Relaxed structures from a DFT study of the step Hf-O-H* + AlMe3 → Hf-O-AlMe2* + CH4 (earlier: HfCl4 binds at O-H and loses Cl as HCl, then H2O replaces the grafted group's Cl with OH, releasing HCl (three times)) on α-cristobalite SiO2(101) with 4.9 single silanols per nm²

They can include metastable forms, forms that only their symmetry keeps from distorting, and reference structures, such as a clean host or a free molecule. Many lattices were held, and may come from another functional. Learned potentials proposed many of the starting structures, and made any amorphous part.

A slab (1 Al, 2 C, 23 H, 1 Hf, 67 O and 32 Si atoms), relaxed in r2SCAN+rVV10 with the first 40 atoms held:
126
Lattice="12.8567 0 0 -2.0524 12.6918 0 0 0 23" pbc="T T F"
H 7.08 2.814 4.75
H 3.353 5.987 4.75
H -0.375 9.16 4.75
H 8.755 12.333 4.75
H 1.73 0.184 5.224
H 10.859 3.357 5.224
H 7.132 6.53 5.224
H 3.405 9.703 5.224
O 5.86 1.102 6.082
Si 6.589 2.542 6.105
O 2.133 4.275 6.082
Si 2.862 5.715 6.105
O 11.262 7.448 6.082
Si -0.866 8.888 6.105
O 7.535 10.621 6.082
Si 8.264 12.061 6.105
O 9.266 0.518 6.524
O 5.539 3.691 6.524
O 1.812 6.864 6.524
O 10.942 10.037 6.524
Si 2.254 0.294 6.593
O 0 2.816 6.648
Si 11.383 3.467 6.593
O 9.129 5.989 6.648
Si 7.656 6.64 6.593
O 5.402 9.162 6.648
Si 3.929 9.813 6.593
O 1.675 12.335 6.648
O 2.383 1.84 7.04
O 11.512 5.013 7.04
O 7.785 8.186 7.04
O 4.058 11.358 7.04
Si 5.232 0.017 7.095
Si 1.505 3.19 7.095
Si 10.634 6.363 7.095
Si 6.907 9.536 7.095
O 7.806 2.577 7.164
O 4.078 5.75 7.164
O 0.351 8.923 7.164
O 9.48 12.096 7.164
Si 9.106 1.719 7.599
O 10.409 2.673 7.618
Si 5.378 4.895 7.607
O 6.683 5.847 7.615
Si 1.651 8.065 7.591
O 2.952 9.024 7.616
Si 10.777 11.236 7.597
O -0.774 12.19 7.616
O 5.274 0.662 8.58
O 1.509 3.813 8.591
O 10.643 7.002 8.578
O 6.961 10.166 8.577
O 8.915 1.125 9.093
O 5.183 4.346 9.114
O 1.456 7.448 9.067
O 10.559 10.635 9.077
O 1.728 11.7 9.931
Si 4.586 0.407 10.013
O 9.258 5.32 10.031
Si 10.021 6.748 10.046
O 5.549 8.46 9.996
Si 6.33 9.871 10.025
O 0.106 2.159 10.062
Si 0.891 3.575 10.066
O 3.62 1.623 10.409
O -0.113 4.782 10.449
O 8.995 7.942 10.419
O 5.286 11.074 10.355
Si 9.448 1.328 10.61
Si 5.705 4.533 10.64
Si 1.991 7.686 10.572
Si 11.1 10.835 10.589
O -0.293 10.167 10.743
O 10.9 0.672 10.825
O 7.171 3.88 10.81
O 3.448 7.038 10.793
O 2.144 9.266 10.88
O -1.599 12.398 10.947
O 9.554 2.884 10.999
Si 1.233 10.595 11.013
Si 12.442 1.059 11.137
Si 8.707 4.257 11.128
O 5.83 6.084 11.074
O 11.205 6.764 11.143
Si 4.971 7.454 11.143
O 5.753 0.34 11.155
O 2.074 3.58 11.17
O 7.473 9.926 11.162
Si 5.076 12.249 11.423
Si -0.309 5.957 11.549
O 8.382 0.543 11.568
Si 3.404 2.752 11.563
O 4.682 3.741 11.609
O 0.945 6.979 11.572
Si 8.813 9.088 11.559
O 10.08 10.088 11.589
O 1.48 11.216 12.483
O 8.818 4.868 12.625
O 5.183 8.174 12.572
O 12.556 1.615 12.651
O 4.769 11.49 12.895
H 0.572 1.856 12.983
O 3.101 2.092 13.007
H 9.698 5.02 12.988
O -0.514 5.321 13.025
O 8.671 8.479 13.048
H 5.254 10.659 13.038
H 7.904 7.925 13.221
H 4.477 8.526 13.178
H 3.777 1.577 13.483
H -0.052 5.772 13.745
Hf 2.78 11.236 13.916
H 0.64 7.824 14.168
O 3.575 9.476 14.217
O 4.945 0.426 14.51
H 1.854 6.569 14.465
C 1.313 7.406 14.926
H 5.453 1.006 15.078
Al 2.586 8.775 15.548
O 1.718 10.473 15.523
H 0.706 7.003 15.744
H 1.025 10.836 16.076
H 4.189 7.684 17.227
C 3.518 8.55 17.249
H 4.134 9.417 17.513
H 2.828 8.38 18.084

A slab (1 Al, 2 C, 23 H, 1 Hf, 67 O and 32 Si atoms), relaxed in rev-vdW-DF2 with the first 40 atoms held:
126
Lattice="12.8567 0 0 -2.0524 12.6918 0 0 0 23" pbc="T T F"
H 7.08 2.814 4.75
H 3.353 5.987 4.75
H -0.375 9.16 4.75
H 8.755 12.333 4.75
H 1.73 0.184 5.224
H 10.859 3.357 5.224
H 7.132 6.53 5.224
H 3.405 9.703 5.224
O 5.86 1.102 6.082
Si 6.589 2.542 6.105
O 2.133 4.275 6.082
Si 2.862 5.715 6.105
O 11.262 7.448 6.082
Si -0.866 8.888 6.105
O 7.535 10.621 6.082
Si 8.264 12.061 6.105
O 9.266 0.518 6.524
O 5.539 3.691 6.524
O 1.812 6.864 6.524
O 10.942 10.037 6.524
Si 2.254 0.294 6.593
O 0 2.816 6.648
Si 11.383 3.467 6.593
O 9.129 5.989 6.648
Si 7.656 6.64 6.593
O 5.402 9.162 6.648
Si 3.929 9.813 6.593
O 1.675 12.335 6.648
O 2.383 1.84 7.04
O 11.512 5.013 7.04
O 7.785 8.186 7.04
O 4.058 11.358 7.04
Si 5.232 0.017 7.095
Si 1.505 3.19 7.095
Si 10.634 6.363 7.095
Si 6.907 9.536 7.095
O 7.806 2.577 7.164
O 4.078 5.75 7.164
O 0.351 8.923 7.164
O 9.48 12.096 7.164
Si 9.108 1.714 7.62
O 10.418 2.675 7.649
Si 5.379 4.889 7.629
O 6.692 5.848 7.647
Si 1.652 8.059 7.614
O 2.961 9.025 7.648
Si 10.778 11.231 7.619
O -0.765 12.191 7.647
O 5.271 0.673 8.592
O 1.51 3.825 8.601
O 10.64 7.017 8.588
O 6.96 10.175 8.59
O 8.909 1.103 9.119
O 5.173 4.324 9.142
O 1.448 7.429 9.097
O 10.541 10.617 9.105
Si 4.573 0.416 10.034
O 5.539 8.457 10.031
Si 6.315 9.885 10.045
O 1.73 11.685 9.957
O 0.112 2.144 10.081
Si 0.88 3.583 10.083
O 9.249 5.318 10.054
Si 10.005 6.764 10.064
O 3.579 1.628 10.426
O 8.957 7.958 10.433
O 5.25 11.092 10.362
O -0.155 4.786 10.454
Si 9.468 1.309 10.641
Si 2.001 7.659 10.612
Si -1.747 10.808 10.622
Si 5.719 4.507 10.675
O 7.186 3.823 10.838
O 3.46 6.982 10.834
O -0.282 10.105 10.757
O 10.92 0.62 10.855
O 2.187 9.248 10.926
O 9.612 2.876 11.023
Si 1.243 10.571 11.05
O -1.546 12.379 10.983
O 5.879 6.069 11.107
O 5.74 0.38 11.198
Si 12.466 1.036 11.176
O 2.061 3.621 11.207
Si 8.724 4.238 11.166
O 11.19 6.805 11.177
Si 4.986 7.432 11.191
O 7.454 9.969 11.204
Si 5.063 12.262 11.458
O 8.39 0.544 11.623
Si 3.382 2.757 11.603
Si -0.335 5.955 11.581
O 0.948 6.962 11.632
Si 8.788 9.095 11.602
O 10.084 10.078 11.649
O 4.688 3.729 11.667
O 1.465 11.199 12.534
O 5.203 8.138 12.641
O 12.577 1.596 12.703
O 8.826 4.841 12.68
O 4.751 11.488 12.939
H 0.611 1.8 13.044
O 3.052 2.087 13.053
H 9.717 4.984 13.05
O -0.574 5.292 13.057
O 8.62 8.472 13.097
H 5.263 10.661 13.086
H 4.484 8.511 13.243
H 7.794 7.988 13.272
H 3.736 1.573 13.543
H -0.103 5.723 13.797
Hf 2.761 11.216 13.984
H 0.638 7.767 14.258
O 3.576 9.453 14.28
O 4.915 0.42 14.573
H 1.858 6.497 14.572
C 1.317 7.349 15.023
H 5.437 0.998 15.148
Al 2.596 8.731 15.633
O 1.699 10.443 15.595
H 0.708 6.962 15.859
H 1.004 10.813 16.159
H 4.215 7.655 17.327
C 3.546 8.533 17.34
H 4.173 9.408 17.583
H 2.853 8.383 18.187

A slab (1 Al, 2 C, 23 H, 1 Hf, 67 O and 32 Si atoms), relaxed in PBEsol with the first 40 atoms held:
126
Lattice="12.8567 0 0 -2.0524 12.6918 0 0 0 23" pbc="T T F"
H 7.08 2.814 4.75
H 3.353 5.987 4.75
H -0.375 9.16 4.75
H 8.755 12.333 4.75
H 1.73 0.184 5.224
H 10.859 3.357 5.224
H 7.132 6.53 5.224
H 3.405 9.703 5.224
O 5.86 1.102 6.082
Si 6.589 2.542 6.105
O 2.133 4.275 6.082
Si 2.862 5.715 6.105
O 11.262 7.448 6.082
Si -0.866 8.888 6.105
O 7.535 10.621 6.082
Si 8.264 12.061 6.105
O 9.266 0.518 6.524
O 5.539 3.691 6.524
O 1.812 6.864 6.524
O 10.942 10.037 6.524
Si 2.254 0.294 6.593
O 0 2.816 6.648
Si 11.383 3.467 6.593
O 9.129 5.989 6.648
Si 7.656 6.64 6.593
O 5.402 9.162 6.648
Si 3.929 9.813 6.593
O 1.675 12.335 6.648
O 2.383 1.84 7.04
O 11.512 5.013 7.04
O 7.785 8.186 7.04
O 4.058 11.358 7.04
Si 5.232 0.017 7.095
Si 1.505 3.19 7.095
Si 10.634 6.363 7.095
Si 6.907 9.536 7.095
O 7.806 2.577 7.164
O 4.078 5.75 7.164
O 0.351 8.923 7.164
O 9.48 12.096 7.164
Si 9.108 1.716 7.623
O 10.417 2.672 7.638
Si 5.383 4.898 7.631
O 6.696 5.845 7.633
Si 1.65 8.062 7.604
O 2.959 9.021 7.638
Si 10.778 11.234 7.612
O -0.768 12.191 7.635
O 5.271 0.644 8.598
O 1.497 3.788 8.617
O 10.662 7.001 8.584
O 7.01 10.157 8.586
O 8.9 1.155 9.141
O 1.414 7.443 9.083
O 10.537 10.636 9.098
O 5.196 4.428 9.181
Si 4.574 0.398 10.039
O 9.289 5.261 10.017
Si 10.021 6.718 10.042
O 5.541 8.438 9.96
Si 6.343 9.848 10.021
O 1.65 11.721 9.964
O 0.063 2.144 10.106
Si 0.877 3.552 10.105
O 5.29 11.065 10.29
O 3.649 1.66 10.425
O 8.953 7.892 10.391
O -0.123 4.775 10.496
Si 1.948 7.699 10.593
Si 11.049 10.822 10.63
Si 9.388 1.314 10.691
Si 5.669 4.628 10.736
O 3.409 7.039 10.802
O -0.341 10.143 10.797
O 10.853 0.671 10.92
O 2.118 9.285 10.892
O 7.146 3.995 10.952
O -1.642 12.384 11.019
Si 1.184 10.604 11.056
O 5.728 0.287 11.197
Si 12.405 1.058 11.214
O 9.471 2.863 11.152
O 2.044 3.548 11.236
Si 8.711 4.298 11.203
O 11.186 6.776 11.166
Si 4.905 7.55 11.179
O 7.445 9.873 11.21
O 5.768 6.169 11.257
Si 5.042 12.155 11.448
O 8.332 0.481 11.637
Si 3.406 2.75 11.618
Si -0.332 5.958 11.594
O 0.921 6.995 11.629
Si 8.786 9.005 11.578
O 10.024 10.056 11.621
O 4.646 3.796 11.68
O 4.983 8.5 12.502
O 1.441 11.199 12.544
O 12.548 1.621 12.731
O 8.939 5.027 12.655
H 5.021 10.268 12.716
O 4.716 11.232 12.829
H 0.591 1.838 13.041
H 9.857 5.023 12.993
H 8.499 7.341 13.04
O 8.661 8.303 13.035
O 3.138 2.055 13.062
O -0.579 5.342 13.084
H 4.275 8.604 13.262
H 3.835 1.512 13.506
H -0.166 5.851 13.816
Hf 2.781 11.146 13.934
H 0.457 7.812 14.233
O 3.41 9.31 14.267
O 5.019 0.346 14.485
H 1.546 6.487 14.778
H 5.527 0.909 15.087
C 1.032 7.417 15.091
O 1.692 10.502 15.579
Al 2.403 8.728 15.653
H 0.331 7.164 15.906
H 1.064 10.959 16.157
H 3.906 7.535 17.37
C 3.344 8.487 17.354
H 4.074 9.292 17.555
H 2.649 8.453 18.212
